We ran rev-vdW-DF2 on the (11-20) surface of Pb4SnSSe4 [R3m] (8.5 Å film) and found that its calculated VBM–CBM gap is 0.99 eV.
We ran LDA on the (11-20) surface plane of NiRhTi<sub>2</sub>Sb<sub>2</sub> [R3m, No. 160] (8.4 Å thick) and found that its near-Fermi-level density of states (DOS, window half-width ≈ 0.2 eV) is 0.703 states/eV per atom.
When a neutral phosphorus vacancy defect (site 1 of 2) in cadmium pyrophosphate [P-1, No. 2] (cell size N<sub>atoms</sub> = 44) is calculated with PBEsol, the total spin magnetic moment of the cell is 1 μB and the largest local magnetic moment (spin contribution) is 0.305 μB.
We ran HSE06 on the (10-10) surface plane of Pt<sub>3</sub>GeBi<sub>5</sub> [P31m, No. 157] (22.7 Å thick) and found that its work function is 4.23 eV.
We ran PBEsol on the (001) surface plane of Re<sub>4</sub>YSi<sub>2</sub> [P4<sub>2</sub>/mnm, No. 136] (10.3 Å thick) and found that its work function is 4.65 eV.
We ran r2SCAN on CsCaHClF [Pmmm] and found that its bulk modulus B<sub>0</sub> is 32 GPa.
When a (100)-cut slab of Rh<sub>2</sub>V (thickness ≈ 10 Å, Cu substituted for the outermost Rh) is calculated with PBEsol, the calculated VBM–CBM gap is 0.00 eV.
We ran HSE06 on the (010) surface plane of Ir<sub>2</sub>YB<sub>2</sub> [Fddd, No. 70] (6.9 Å thick) and found that its near-Fermi-level density of states (DOS, window half-width ≈ 0.2 eV) is 0.373 states/eV per atom.
We ran PBEsol on CrTiN<sub>2</sub> [P-3m1, No. 164] (remark: not the ground state) and found that its near-Fermi-level density of states (DOS, window half-width ≈ 0.4 eV) is 0.628 states/eV per atom, its spin polarization near the Fermi level is 35.46 % and its largest local magnetic moment (spin contribution) is 2.063 μB.
We ran DD-r2SCANH on sulfur incorporated on the oxygen sublattice in 3R-copper indium oxide (doped with 12.5% sulfur) and found that its calculated width of the largest electronic gap close to E<sub>F</sub> is 2.279 eV and its calculated highest occupied to lowest unoccupied eigenvalue gap is 2.279 eV.
When Ni<sub>2</sub>Hf<sub>2</sub>Si<sub>3</sub> [P2<sub>1</sub>/m, No. 11] is calculated with BEEF-vdW, the near-Fermi-level density of states (DOS, window half-width ≈ 0.4 eV) is 0.414 states/eV per atom.
We ran LDA on a 2D sheet of PtSnTiS<sub>6</sub> [R3, No. 146] (3-layer slab) (remark: doubtful: the cells may differ in a second way, such as a distortion that only some of them made, so their differences needn't come from the stated change) and found that its calculated direct gap E<sub>g</sub>,dir is 0.729 eV.